First-principles data

the third transition state in the aqueous cleavage of the Si-Ge bond of Si(OH)2F-GeH3 (a cluster model of SiGe) by HF, 3 further explicit waters, etchant at 1 mol/L, associative path; at this point: 2 H transfers | ωB97M-V/SMD//B3LYP-D4 | intrinsic atomic orbital charge on the central Si 2.05 e | intrinsic atomic orbital charge on the leaving Ge -0.20 e
fourth transition state in the aqueous cleavage of the Si-Si bond of Si(SiH3)(OH)2-SiH3 (a cluster model of silicon) by HF2⁻, 4 further explicit waters, etchant at 1 mol/L, associative path; at this point: 3 H transfers | ωB97M-V/SMD//B3LYP-D4 | intrinsic atomic orbital charge on the central Si 1.56 e | intrinsic atomic orbital charge on the leaving Si -0.11 e